Computed values

We ran LDA (SIESTA, on a learned potential's structure, single-ζ) on Cu Σ11(113) GB + V_Cu (tight site, 2× cell) and found that its specific resistance is 0.2113 fΩ m². When the Ru (101̄1) GB with V_Ru (tight site, 8× cell) is calculated with LDA (SIESTA, unrelaxed, minimal basis), the specific resistance is 0.2767 fΩ m².